First-principles data

According to r2SCAN+rVV10//rev-vdW-DF2, H2O(ad) → OH(ad) + H(ad) on Cp/Ir(211) (Cp precoverage 1.6 × 10¹⁴ cm⁻²) (1.82 nm² cell) (remark: the same calculation in rev-vdW-DF2 missed its lab check on clean surfaces' barriers; any barrier to entering the layer is left out) has an E_TS − E(gas-phase reactant) of -0.19 eV.
According to rev-vdW-DF2, the reaction Rh(C2H4)2(acac)* → Rh(CH3C(O)CHC(CH2)O)(C2H4)2* + H* on Rh(211) precovered with 11.2 H per nm² (1.78 nm² cell, acac: acetylacetonate) (remark: this method missed its lab check on clean surfaces' barriers; any barrier to entering the layer is left out) has an E_TS − E(gas-phase reactant) of -1.60 eV.
According to optB88-vdW//rev-vdW-DF2, HCOOH(a) → HCO(a) + OH(a) on oxygen-precovered molybdenum (110) at 6.2 O nm⁻² (1.12 nm² cell) (remark: the same calculation in rev-vdW-DF2 missed its lab check on clean surfaces' barriers; the layer rearranges into a higher form than its reference, and a lower one may exist; any barrier to entering the layer is left out) has an E_TS − E(gas-phase reactant) of -0.96 eV.
At the optB88-vdW//rev-vdW-DF2 level, the reaction AlCl3* → AlCl2* + Cl* on Al-terminated γ-TiAl(110) precovered with 4.4 N(CH3)2 per nm² (1.37 nm² cell) (remark: the same calculation in rev-vdW-DF2 missed its lab check on clean surfaces' barriers; the saddle has no imaginary mode on a rigid slab; the layer rearranges into a higher form than its reference, and a lower one may exist; any barrier to entering the layer is left out) shows an E_TS − E(gas-phase reactant) of -0.73 eV.
At the rev-vdW-DF2 level, the reaction TaBr5* → TaBr4* + Br* on Si-terminated TaSi2(10-12) precovered with 13.8 H per nm² (1.53 nm² cell) (remark: this method missed its lab check on clean surfaces' barriers; any barrier to entering the layer is left out) shows an E_TS − E(gas-phase reactant) of -0.41 eV.
According to r2SCAN+rVV10//rev-vdW-DF2, the reaction Ru(hfac)2(CO)2* → Ru(CF3C(O)CC(CF3)O)(hfac)(CO)2* + H* on Ru(0001) precovered with 3.8 NH per nm² (1.59 nm² cell, hfac: hexafluoroacetylacetonate) (remark: the same calculation in rev-vdW-DF2 missed its lab check on clean surfaces' barriers; any barrier to entering the layer is left out) has an E_TS − E(gas-phase reactant) of -2.88 eV.
At the rev-vdW-DF2 level, the dissociation of SiH3CH3* into SiH2CH3* and H* on the Si-terminated C54 TiSi2(111) surface precovered with 10.3 Cl atoms/nm² (1.36 nm² cell) (remark: this method missed its lab check on clean surfaces' barriers; the layer has a lower arrangement that the search missed; the barrier may be too high, as the path starts above the reactants' lowest state; the surface itself rearranges; counts from the reactant's rearranged layer; the top may be too high, as its layer is in a higher form than the reactant's; may include a further rebuilding of the surface) shows an E_TS − E(gas-phase reactant) of 1.24 eV.
At the RPBE//rev-vdW-DF2 level, the cleavage of adsorbed SiH2Cl2 to adsorbed SiH2Cl plus adsorbed Cl on Ru/Si-terminated CsCl-type RuSi(110) precovered to 6.2 CO per nm² (0.97 nm² cell) shows an E_TS − E(gas-phase reactant) of 1.30 eV and a change in transition-state energy from the clean surface, with both energies relative to the gas of 1.08 eV.
At the RPBE//rev-vdW-DF2 level, the reaction Ni(EtCp)2* → Ni(EtCp)* + (EtCp)* on Ni/Si-terminated NiSi(111) precovered with 3.9 I per nm² (1.54 nm² cell) (remark: the barrier may be too high, as the path starts above the reactants' lowest state; any barrier to entering the layer is left out) shows an E_TS − E(gas-phase reactant) of 2.23 eV.
According to optB88-vdW//rev-vdW-DF2, Si2Cl6* → SiCl2SiCl3* + Cl* on Mo3Si(110), Si-terminated, 3.0 CO nm⁻² precoverage (1.35 nm² cell) (remark: the same calculation in rev-vdW-DF2 missed its lab check on clean surfaces' barriers; any barrier to entering the layer is left out; DFT didn't follow the whole path) has an E_TS − E(gas-phase reactant) of -0.71 eV.
At the r2SCAN+rVV10//rev-vdW-DF2 level, Nb(CH3)3Cl2* → Nb(CH3)3Cl* + Cl* on NbSi2(10-12), Si-terminated, 3.3 N(CH3)2 nm⁻² precoverage (1.53 nm² cell) (remark: the same calculation in rev-vdW-DF2 missed its lab check on clean surfaces' barriers; the surface itself rearranges; the search may have missed a lower arrangement of the layer) shows an E_TS − E(gas-phase reactant) of -0.64 eV and a change in transition-state energy from the clean surface, with both energies relative to the gas of 0.77 eV.
According to optB88-vdW//rev-vdW-DF2, the reaction AlH3(N(CH3)3)* → AlH3* + N(CH3)3* on Al-terminated Al3Ta(110) precovered with 7.2 Cl per nm² (1.4 nm² cell) (remark: the same calculation in rev-vdW-DF2 missed its lab check on clean surfaces' barriers; the layer has a lower arrangement that the search missed; the surface itself rearranges; may include a further rebuilding of the surface; further bonds break past the saddle) has an E_TS − E(gas-phase reactant) of -0.34 eV and a change in transition-state energy from the clean surface, with both energies relative to the gas of 0.64 eV.
At the optB88-vdW//rev-vdW-DF2 level, the reaction Cu(P(CH3)3)(Cp)* → Cu(P(CH3)3)* + (Cp)* on Al-terminated θ-CuAl2(001) precovered with 2.7 CH3CH(CH2)CH3 per nm² (1.83 nm² cell) (remark: the same calculation in rev-vdW-DF2 missed its lab check on clean surfaces' barriers; the saddle has no imaginary mode on a rigid slab; the surface itself rearranges; the layer rearranges into a higher form than its reference, and a lower one may exist; the search may have missed a lower arrangement of the layer) shows an E_TS − E(gas-phase reactant) of -1.97 eV and a change in transition-state energy from the clean surface, with both energies relative to the gas of -0.06 eV.
According to r2SCAN+rVV10//rev-vdW-DF2, cleavage of RhCl3* into RhCl2* and Cl* on RhAl(110) with Al/Rh termination and 5.9 preadsorbed Cl per nm² (1.01 nm² cell) (remark: the same calculation in rev-vdW-DF2 missed its lab check on clean surfaces' barriers; the saddle has no imaginary mode on a rigid slab; any barrier to entering the layer is left out) has an E_TS − E(gas-phase reactant) of -3.17 eV.
According to r2SCAN+rVV10//rev-vdW-DF2, Si3H8* → SiH3SiH2SiH2* + H* on NiSi2(111), Si-terminated, 7.8 CO nm⁻² precoverage (1.15 nm² cell) (remark: the same calculation in rev-vdW-DF2 missed its lab check on clean surfaces' barriers; the layer has a lower arrangement that the search missed; the surface itself rearranges; counts from the reactant's rearranged layer; the top may be too high, as its layer is in a higher form than the reactant's; the layer is metastable; any barrier to entering the layer is left out) has an E_TS − E(gas-phase reactant) of 0.16 eV.
At the RPBE//rev-vdW-DF2 level, Co(CH2CHCH2)(CO)3* → Co(CH2CHCH2)(CO)2* + CO* on Si-terminated CoSi2(111) with 6.1 CH2CHCH2 nm⁻² preadsorbed (1.49 nm² cell) (remark: the surface itself rearranges; a lower path may have been missed) shows an E_TS − E(gas-phase reactant) of 1.30 eV.